{"compound": "NbAu4", "space_group": "R-3m", "system": "(0001) surface, 11.9 Å film", "method": "BEEF-vdW", "work function [eV]": 5.1}
{"compound": "AlTi6Zn", "space_group": "Pm-3", "method": "r2SCAN meta-GGA", "density of states within about 0.4 eV of the Fermi level [states/eV per atom]": 1.146}
{"compound": "La2O6ScY", "space_group": "R3", "method": "MACE-MPA-0 (machine-learned potential)", "shear modulus (Hill average) [GPa]": 46.89, "Young's modulus (Hill average) [GPa]": 124.3, "highest zone-centre vibration of the computed cell [cm⁻¹]": 544.7, "energy of mixing from LaYO3 and LaScO3 in the R-3 structure [meV/atom]": 6.228, "Poisson's ratio (Hill average)": 0.325, "longitudinal speed of sound in a polycrystal [km/s]": 5.761}
{"compound": "orthorhombic BaO3Ti", "system": "point defect Lu_Ba, doped with 12.5% lutetium", "method": "HSE06 hybrid DFT", "theoretical widest gap near the Fermi level [eV]": 3.655, "theoretical gap between filled and empty levels [eV]": 0.000, "experiment": "undoped BaO3Ti (tetragonal, P4mm): band gap 3.2 eV"}
{"compound": "PtPdAgB", "space_group": "R3m", "system": "(11-20) surface, 6.1 Å film", "method": "r2SCAN+SOC", "theoretical band gap [eV]": 0.0}
{"compound": "rock-salt FLi", "system": "point defect Li_i⁰, supercell of 32 atoms", "method": "PBEsol+D3(BJ)", "net spin moment of the cell [μB]": 1, "largest spin moment on one atom [μB]": 0.068}
{"compound": "Mo4SeS2Te5", "space_group": "Cm", "method": "rev-vdW-DF2", "volume [Å³ per atom]": 23}
{"compound": "Cl6MgMn2", "space_group": "C2/m", "system": "point defect V_Mn⁰, 36-atom cell, μ_i = μ_i(pure element)", "method": "MACE-MPA-0 (machine-learned potential)", "remark": "not the ground state; doubtful: it includes the strain energy of another functional's geometry", "defect formation energy [eV]": 2.0}
{"compound": "TaNi4Ga", "space_group": "C2/m", "system": "(010) surface, 7.8 Å film", "method": "HSEsol", "density of states within about 0.2 eV of the Fermi level [states/eV per atom]": 0.452}
{"compound": "Ba4PS7Te2", "space_group": "P1", "system": "close dopant pair", "method": "PBEsol+D3(BJ)", "theoretical widest gap near the Fermi level [eV]": 0.893, "theoretical gap between filled and empty levels [eV]": 0.893}
{"compound": "ClHSc", "space_group": "R-3m", "system": "point defect Lu_Sc, on 1 of 8 sublattice sites", "method": "r2SCAN meta-GGA", "density of states within about 0.4 eV of the Fermi level [states/eV per atom]": 0.240}
{"compound": "Ba2LaO9Ti3", "space_group": "P2/m", "system": "point defect Hf_Ti (site 2 of 2), on 1 of 6 sublattice sites", "method": "DFT (PBEsol)", "density of states within about 0.4 eV of the Fermi level [states/eV per atom]": 0.229}
{"compound": "FeGaPt3", "space_group": "C2/c", "method": "PET-OMat-S (machine-learned potential)", "volume [Å³ per atom]": 15}
{"compound": "CrS6V2", "space_group": "P-1", "system": "point defect Mo_Cr, on 1 of 4 sublattice sites", "method": "SOGGA11", "remark": "doubtful: it includes the strain energy of another functional's geometry", "substitution energy [eV]": 0.2}
{"compound": "CdMgS2", "system": "thin (010)-oriented layer, about 13 Å thick, with tin in place of the outermost magnesium", "method": "HISS", "theoretical band gap [eV]": 1.4}
{"compound": "CoRh2Te4", "system": "thin (001)-oriented layer, ~12 Å thick, indexed on the ordered crystal's axes, outermost Te replaced by Se", "method": "r2SCAN meta-GGA", "theoretical band gap [eV]": 0.0}